Computed values

rock-salt hafnium(IV) carbide, neutral C monovacancy (VC), Hf-rich environment, 32 atoms per supercell
functional: r2SCAN
formation enthalpy: -0.6 eV

Sb$_2$SeTe$_2$ (P1, triclinic), neutral Sb monovacancy (VSb) (site 6 of 6), supercell size: 30 atoms, reference: pure elements
functional: PBE+D3
remark: doubtful: it includes the strain energy of another functional's geometry
formation enthalpy: 1.2 eV

Sn$_3$Ge$_3$Si$_4$ (Cm, monoclinic), neutral Sn monovacancy (VSn) (next to 4 Si), supercell size: 30 atoms, reference: pure elements
functional: MACE-MPA-0 (machine-learned potential)
formation enthalpy: 0.7 eV

W$_2$MoSi$_6$ (C222, orthorhombic), neutral Si on the Mo site (SiMo), supercell size: 36 atoms, reference: pure elements
functional: PET-OMAD-S (machine-learned potential)
formation enthalpy: 4.5 eV